Calculations on Rb2MgZn2Si2H10 (space group P-1) with r2SCAN yield a shear modulus of 13 GPa and a Young's modulus of 34 GPa. With r2SCAN, we obtain for trigonal Ba$_{4}$RhPd$_{3}$ (space group P$\bar{3}$m1, trigonal) a shear modulus of 14 GPa and a Young's modulus of 38 GPa. With r2SCAN, we obtain for monoclinic Li$_{2}$Sr$_{3}$Y$_{2}$Mg$_{11}$N$_{12}$ (space group C2/m, monoclinic) a shear modulus of 80 GPa and a Young's modulus of 194 GPa. With r2SCAN, we obtain for ZrNbGa4 (space group Pmmm) a shear modulus of 69 GPa and a Young's modulus of 173 GPa. Calculations on rhombohedral RuCu (space group R$\bar{3}$m, rhombohedral) with r2SCAN yield a shear modulus of 99 GPa and a Young's modulus of 259 GPa. Calculations on Ti2Ni4AlGe (space group P4/mmm) with r2SCAN yield a shear modulus of 49 GPa and a Young's modulus of 136 GPa. Calculations on orthorhombic W$_{7}$Ni$_{8}$Pd$_{9}$ (space group Pmmm, orthorhombic) with r2SCAN yield a shear modulus of 101 GPa and a Young's modulus of 267 GPa. Calculations on cubic TiNiZn$_{2}$ (space group Fm$\bar{3}$m, cubic) with r2SCAN yield a shear modulus of 48 GPa and a Young's modulus of 129 GPa. Calculations on tetragonal Ni$_{2}$RhO$_{6}$ (space group P4$_{2}$/mnm, tetragonal) with r2SCAN yield a shear modulus of 92 GPa and a Young's modulus of 244 GPa. With r2SCAN+D4, we obtain for orthorhombic NbMoTe$_{4}$ (space group Pmn2$_{1}$, orthorhombic) a shear modulus of 21 GPa and a Young's modulus of 54 GPa. With r2SCAN+rVV10, we obtain for C3F4 (space group Pbcn) a shear modulus of 10 GPa and a Young's modulus of 25 GPa. With r2SCAN, we obtain for orthorhombic Hf$_{4}$SiN$_{2}$ (space group Cmcm, orthorhombic) a shear modulus of 109 GPa and a Young's modulus of 277 GPa.